Simulation summary

DFT (PBEsol) gives trigonal palladium silicide in P31m a lattice constant a of 6.455 Å and a lattice constant c of 3.464 Å.
r2SCAN+D3(BJ) gives the (11-20) surface plane of hexagonal CN2Nb3 in P-6m2 (film thickness 6.0 Å) a density of states within about 0.2 eV of the Fermi level of 0.564 states/eV per atom.